{"formula": "clean aluminum (111) surface", "case": "ordered monolayer of the phosphonic acid C11H23O3P (R-PO(OH)2 → RPO3H* + ½ H2, R = undec-10-enyl), 4.15 molecules/nm², 2 per cell", "xc": "BEEF-vdW on rev-vdW-DF2 geometries", "remark": "not checked against measurements", "bare-surface work function Φ0 [eV]": 4.27}
{"formula": "clean rhenium (0001) surface", "case": "ordered monolayer of the phosphonic acid C12H27O3P (R-PO(OH)2 → RPO3H* + ½ H2, R = dodecyl), 5.08 molecules/nm², 1 per cell", "xc": "optB88-vdW on rev-vdW-DF2 geometries", "remark": "not checked against measurements; noisy by about 0.05 eV", "bare-surface work function Φ0 [eV]": 5.25}
{"formula": "clean titanium (0001) surface", "case": "ordered monolayer of the thiol C10H5F17S (R-SH → RS* + ½ H2, R = 1H,1H,2H,2H-perfluorodecyl), 2.69 molecules/nm², 1 per cell", "xc": "r²SCAN+rVV10 on rev-vdW-DF2 geometries", "remark": "not checked against measurements; r2SCAN+rVV10's magnetism here may be an artefact", "bare-surface work function Φ0 [eV]": 4.62}
{"formula": "clean iridium (111) surface", "case": "ordered monolayer of the phosphonic acid C6H6F9O3P (R-PO(OH)2 → RPO3H* + ½ H2, R = 1H,1H,2H,2H-perfluorohexyl), 2.62 molecules/nm², 1 per cell", "xc": "optB88-vdW on rev-vdW-DF2 geometries", "remark": "not checked against measurements; noisy by about 0.05 eV", "bare-surface work function Φ0 [eV]": 5.77}
{"formula": "clean cobalt (0001) surface", "case": "ordered monolayer of the carboxylic acid C7HF5O2 (R-COOH → RCOO* + ½ H2, R = pentafluorophenyl), 3.17 molecules/nm², 2 per cell", "xc": "optB88-vdW on rev-vdW-DF2 geometries", "remark": "not checked against measurements; noisy by about 0.05 eV", "bare-surface work function Φ0 [eV]": 5.24}
{"formula": "clean copper (100) surface", "case": "ordered monolayer of the thiol C11H25NS (R-SH → RS* + ½ H2, R = 11-aminoundecyl), 5.26 molecules/nm², 2 per cell", "xc": "rev-vdW-DF2", "remark": "not checked against measurements", "bare-surface work function Φ0 [eV]": 4.82}
{"formula": "bare Ag(111)", "case": "ordered monolayer of the amine C12H27N (R-NH2 → RNH2*, R = dodecyl), 5.56 molecules per nm², 2 per cell", "xc": "rev-vdW-DF2", "remark": "not checked against measurements", "bare-surface work function Φ0 [eV]": 4.77}
{"formula": "clean platinum (111) surface", "case": "ordered monolayer of the carboxylic acid C8H8O2 (R-COOH → RCOO* + ½ H2, R = benzyl), 5 molecules/nm², 2 per cell", "xc": "optB88-vdW on rev-vdW-DF2 geometries", "remark": "not checked against measurements; noisy by about 0.05 eV", "bare-surface work function Φ0 [eV]": 6.00}